Computed values

Crystal; Symmetry; Case; Functional; Remark; Result
Ga2O3 (amorphous); -; "O atom (bonded to 3 Ga; 2.89 Å from the defect) at an O vacancy (charge +2; the missing O was bonded to 3 Ga; nearest metals Ga at 1.9 Å, Ga at 2.4 Å, Ga at 2.7 Å, Ga at 3.0 Å and Ga at 3.2 Å)"; LAK on r2SCAN geometries; "such values missed their lab check; a learned potential made the glass"; C_Q (e²qQ/h) of ¹⁷O 5.91 MHz
hydrogen interstitial near the heterointerface of an amorphous HfO2 film on amorphous SiO2; -; 0.8 Å into the amorphous HfO2 from interface 1, bonded to 1 O at charge +1, bonded to 2 Hf at charge -1; HSE06; "one site in one model; a metastable level; the H stays a proton, with its electrons on the stack's own atoms; this method missed its lab check; includes rebonding"; "unrelaxed trap level (0 → +1, initial-state geometry) above the valence band top of amorphous HfO2 3.46 eV; E(q = +1, geometry of q = 0) − E(q = +1, relaxed geometry) 1.41 eV; configuration coordinate displacement ΔQ for the +1/0 transition 22.5 amu^½ Å"
scandium-doped HfO2, antipolar orthorhombic phase (Pbca), 6.25% of cation sites doped, 1.56% of oxygen sites vacant as compensation; -; clamped to the polar phase's (111) plane at 0% biaxial strain, in its own lowest orientation, one quasi-random Hf30Sc2O63 cell; r²SCAN; not checked against measurements; ΔE relative to the polar Pca2_1 film -11.1 meV per formula unit
Pb-substituted 3C-SiC (F-43m) at a doping level of 3.0×10²¹ atoms/cm³ (6.25% of C lattice positions); -; periodic array of neutral dopants, at the undoped r2SCAN lattice, no spin-orbit coupling; HSE06 on r2SCAN geometries; "not checked against measurements; the doped cell is a semimetal; the valence band edge is ill-defined"; "change in energy with doping of the lowest level arising from valence band edge splitting -0.632 eV; spectral weight of the lowest VBM-derived level 61 %; doping-induced shift of the second-lowest VBM-derived level 1.473 eV; spectral weight in the next-to-lowest level arising from valence band edge splitting 31 %"
otherwise clean Si(001) 2×1; -; "reaction AlCl2* → AlCl* + Cl* (decomposition of an adsorbed fragment; the group's Cl moves to a surface Si atom that is three or more bonds from its site) at neighbouring atoms of two dimers in one row (Si-AlCl2 and Si-Cl), 2.36 nm² cell"; HSE06-D3(BJ)//r2SCAN+rVV10; "not checked against measurements; the surface rearranged as it relaxed"; "ΔE 0.08 eV; reaction energy (to the product, at the best site found) -0.36 eV"
F⁻-induced Si–O bond scission in Si(OSiH3)(CH3)2–OSiH3 (low-k SiCOH cluster model) in aqueous solution; -; 3 further explicit waters, etchant at 1 mol/L, associative path; ωB97M-V/SMD//B3LYP-D4; "this method missed its lab check; no saddle was found, so a constrained structure stands in for it"; electronic energy of the first saddle point (Si–F bond formation) measured from the separated reactants -15.9 kJ/mol
gaseous W(CO)4(thf); -; name: tetracarbonyl(tetrahydrofuran)tungsten; ωB97M-V//ωB97X-D3(BJ); -; "proportion of C 2p character in the extra electron's orbital in the optimised anion structure 41 %; proportion of W 5d character in the extra electron's orbital in the optimised anion structure 24 %; proportion of O 2p character in the extra electron's orbital in the optimised anion structure 16 %; proportion of W 6s character in the extra electron's orbital in the optimised anion structure 4 %; proportion of C 2s character in the extra electron's orbital in the optimised anion structure 4 %; proportion of the added electron's orbital lying outside the occupied shells of the free atoms at the optimized anion geometry 10 %"
4H-SiC; -; complex formed by a Si antisite on the C site and a H interstitial defect, on the quasi-cubic site of C, net spin 1 μB at charge 0 and 0 μB at charge -1, in a metastable form at charge 0; r²SCAN; one charge is never the lowest (negative U); "configuration coordinate displacement ΔQ for the 0/-1 transition 0.75 amu^½ Å; maximum atomic displacement between charge states 0 and -1 0.08 Å"
zinc blende Zn0.67Mg0.33O doped with Ce on 2.08% of cation sites, charge-compensated by cation vacancies on 2.08% of cation sites; -; stress-free, one quasi-random Zn30Mg16CeO48 cell; r2SCAN+rVV10; -; "mean Bader charge on Zn atoms 1.26 e; mean Bader charge on Mg atoms 1.73 e; mean Bader charge on Ce atoms 2.33 e; mean Bader charge on O atoms -1.42 e"
O2* splitting into 2 O* on Rh(211) precovered with 1.7 MeCp per nm²; -; 1.78 nm² cell; harmonic transition-state theory on RPBE//rev-vdW-DF2; "the layer has a lower arrangement that the search missed; counts from the reactant's rearranged layer; the top may be too high, as its layer is in a higher form than the reactant's; any barrier to entering the layer is left out"; log10 of the probability of reaction per impinging gas molecule at 300 °C, provided the layer does not block it 0.0
β-Si3N4(0001) with NH2 and NH coverages of 6.0 and 6.0 nm⁻²; -; etch step (*N)2(*NH)Si(SH) + HF(g) → (*N)2SiF(SH) + *NH2 (HF breaking the Si-N back bond (to *NH)), 1.50 nm² cell; rev-vdW-DF2//r2SCAN+rVV10; "not checked against measurements; the path runs on past a lower adduct"; reaction energy ΔEr (product relative to isolated reactants) 1.35 eV
a-InGaO (In:Ga = 1:5); -; "O atom (bonded to 1 In and 2 Ga; 3.80 Å from the defect) at an O vacancy holding one H (charge -1; as H on metal; the missing O was bonded to 1 In and 2 Ga; nearest metals Ga at 1.8 Å, In at 2.1 Å, Ga at 2.1 Å, Ga at 3.4 Å and Ga at 3.6 Å)"; HSE06 on r2SCAN geometries; "such values missed their lab check; a learned potential made the glass; metals trap two of the electrons, and in HSE06 such forms are almost never as stable as charge +1"; C_Q (e²qQ/h) of ¹⁷O 5.53 MHz
adlayer of dmap on Al/Cu-terminated η2-CuAl(001) (axes b < c < a); -; 1.23 nm² cell, dmap: 1-dimethylamino-2-propoxide; rev-vdW-DF2; -; "surface work function at 3.2 adsorbates/nm² 3.25 eV; average Bader charge per adsorbate at a coverage of 3.2 nm⁻² -0.90 e"
Al; Fm-3m, No. 225; randomly distributed S_Al substitutional defects, 2.9 per 100 lattice sites, atoms at rest, averaged over directions; r2SCAN + Kubo-Greenwood on PBEsol geometries; many defects may have changed form on relaxing; "residual resistivity ρ0 12.3 micro-ohm cm; residual resistivity per unit defect concentration 4.3 μΩ cm per % of sites"
zinc-blende GaAs; -; Pt interstitial defect, net spin 1 μB at charge +1 and 0 μB at charge 0; DD-r2SCAN; such values missed their lab check; "vertical luminescence energy for conduction-band electron capture, initial defect charge +1 0.84 eV; vertical photoionization energy for hole emission from charge state +1 0.51 eV"
a-InZnO (In:Zn = 2:1); -; "O atom (bonded to 3 In and 1 Zn; 2.31 Å from the defect) at an O vacancy holding two H (charge 0; as two H on metals; the missing O was bonded to 4 In; nearest metals In at 1.9 Å, In at 2.1 Å, In at 2.4 Å, In at 2.6 Å and In at 3.4 Å)"; LAK on r2SCAN geometries; "such values missed their lab check; a learned potential made the glass"; C_Q (e²qQ/h) of ¹⁷O 3.00 MHz
bilayer of GaSe-type Ga2SeTe (Te-Ga-Ga-Se from the bottom) on SnSe2 midway between AbC AbbA and AbC BccB stacking; -; sites lettered from the bottom, anions in capitals, strained to a common lattice; r2SCAN+rVV10; "not checked against measurements; rough, as the gap is nearly or fully closed"; "energy relative to AbC AbbA stacking 18.24 meV per unit cell; interlayer separation measured between the facing planes of atoms 3.472 Å; potential step (top vacuum minus bottom vacuum) -121.7 mV"
Ag diffusion along the (10-12)[1-210] symmetric tilt grain boundary in hcp Ru; -; -; RPBE; the same calculation in r2SCAN missed its lab check; "activation energy for diffusion along [1-210] (including any defect formation energy) 3.42 eV; activation energy for diffusion along [10-1-1] (including any defect formation energy) 4.07 eV; change in diffusion activation energy from bulk to boundary (direction of lowest activation energy) -1.03 eV; effective boundary activation energy with segregation, Qgb + E_seg, minus the bulk activation energy (lowest-Q direction) -1.65 eV"
GaN(10-10) surface with one NH2 on every surface Ga atom and one H on every surface N atom; -; etch step *Ga + *NH2 + HCl(g) + H2O(g) → *Ga-Cl + H2O(g) + NH3(g) (HCl turning NH2 into NH3, with H2O as the proton's relay), 0.99 nm² cell; HSE06-D3(BJ)//r2SCAN+rVV10; "not checked against measurements; a higher saddle may lie on the way; a lower path may exist; the saddle covers only a later part of the step; the saddle covers only part of the step"; reverse barrier from the adsorbed products 1.06 eV
the reaction IrF6* + H* → IrF5* + HF* on Ir(100); -; -; RPBE//rev-vdW-DF2; this method puts whole depositions too far uphill; reaction energy with each species adsorbed separately -1.08 eV
Ta; Im-3m, No. 229; vacancy-assisted Sb migration, on Ta's site, paired with a vacancy of Ta; r²SCAN; this method missed its lab check on differences between solutes; "Ea for diffusion, equilibrium cv 3.72 eV; activation energy of diffusion at a fixed vacancy concentration 0.56 eV"
H atom transfer from adsorbed CH2N to the Al-terminated NiAl(100) surface, leaving HCN*; -; -; r2SCAN+rVV10//rev-vdW-DF2; not checked against measurements; reaction energy with each species adsorbed separately -0.22 eV
bixbyite In2O3; Ia-3, No. 206; In-site Hg, on the In site with 6 O neighbours at a mean 2.19 Å, net spin 1 μB at charge 0 and 0 μB at charge -1; r²SCAN; "the host also self-traps holes; such energies were too low in their lab check"; vertical emission energy for radiative capture of a hole by the defect in charge state -1 0.46 eV
bilayer of GaSe-type Ga2SSe (S-Ga-Ga-Se from the bottom) on GaSe in AbbA BaaB stacking; -; sites lettered from the bottom, anions in capitals, strained to a common lattice; HSE06 on r2SCAN+rVV10 geometries; not checked against measurements; calculated E_gap 2.51 eV